DFT results

compound, space group, case, functional, remark, result
Na/F co-doped CaTiO3 perovskite (1 Na replacing Ca and 1 F replacing O per 8 f.u.), -, "lowest-energy configuration found, zero stress, space group Pm, pseudocubic axes with a ≤ b ≤ c", LDA, the same calculation in PBEsol on the r2SCAN+rVV10 structure missed its lab check, electronic contribution to the permittivity along a 6.15; ε∞ along b 5.86; optical dielectric constant along the c axis 6.14
clean m-HfO2(001), -, "Ti atom (bonded to 4 Cl, and to O of the surface) of intact adsorbed TiCl4, areal coverage of 0.95 per square nanometer", r²SCAN on r²SCAN+rVV10 geometries, "the surface is metastable, as it has a lower form; at best metastable, as a reacted form is lower", atoms-in-molecules (AIM) charge on Ti in the ground state 2.06 e
H3O⁺-mediated Si–N hydrolysis in the SiN_x cluster model SiF3-NHSi(NH2)3 in aqueous acid, -, "3 additional explicit water molecules, 1 M etchant, associative mechanism", LC-ωPBE-D3(BJ)/SMD//B3LYP-D4, "this method missed its lab check; in ωB97M-V/SMD it lies below a neighboring minimum, so is no barrier from that side", G(TS2) − G(separated reactants) for H transfer at 25 °C -31.3 kJ/mol
cubic AlAs, -, "H interstitial paired with a Be atom occupying an Al lattice site, charge 0, atom: As with 1 H at 1.53 Å and 3 Al at 2.47 Å, 1.5 Å from the defect", HSE06 ΔSCF on r²SCAN geometries, such values missed their lab check; one k-point can split like atoms by about 0.3 eV, ΔBE(As 3d) vs. defect-free bulk 0.72 eV
amorphous SiO2 with 1.4 free OH per nm², -, "ligand transfer O* + SiF4 → O-SiF3* + F*, which hands F to a top Si atom (originally bonded to 4 O), lateral cell area of 1.45 nm²", r²SCAN+rVV10, "one patch of a glass that a learned potential made; the site is in a strained three-membered ring; the surface is metastable, as it has a lower form", Bader charge of the reacting O atom at the transition state -1.67 e; Bader charge of the reacting F atom at the transition state -0.88 e
Mo, No. 229, "interstitial H-H pair, separated by 2.75 Å, 1 host atom adjacent to both, 4 Mo around each H, 108-site supercell", r²SCAN, -, V_rel(pair) − ΣV_rel(isolated defects) 0.0 Å3; maximum displacement d_max of the host atoms 0.10 Å; net Bader charge of hydrogen -0.53 e; shortest hydrogen-molybdenum distance 1.83 Å
orthorhombic GeSe, -, "Pd interstitial, chemical potentials referenced to the elemental phases", HSE06, a lower state may be missing; a hybrid suits this metal reservoir poorly; not checked against measurements, "defect formation energy with EF halfway between the VBM and CBM 0.17 eV; q minimizing the formation energy E_f(q) at EF = Eg/2 above the VBM 0.00 e; E_f(q = +2, EF = E_VBM) -0.49 eV; E_f(q = +1, EF = E_VBM) -0.21 eV; E_f(q = 0, EF = E_VBM) 0.17 eV"
a-Al2O3 between two Mo(110) contacts (6.2 extra O/nm²), -, Mo atom (bonded to 10 Mo at 2.58 to 3.23 Å and 1 Ti at 3.02 Å; bonded to the added Ti; in the electrode's outer plane) at Ti on Al's site (2.3 Å into the amorphous Al2O3 from the electrode's outer plane) in a stack, r²SCAN ΔSCF, "atoms' shifts narrowly missed their lab check; one small model of the interface; the stack has a lower, rebuilt form; includes a wider rearrangement of the stack; atoms move off their sites", Mo 3d binding energy shift with respect to the same atom without the defect -0.21 eV